Calculated properties

Task: estimate the PBEsol on HSE06 geometries result for W on Ga's site in zinc-blende GaAs (space group F-43m) (charge 0, spin 1/2, about D2d symmetry) (remark: the ground state is unsure).
Answer: integrated spin density summed over all As sites 0.12 electrons, integrated spin density summed over all Ga sites 0.17 electrons and integrated spin density summed over all W sites 0.71 electrons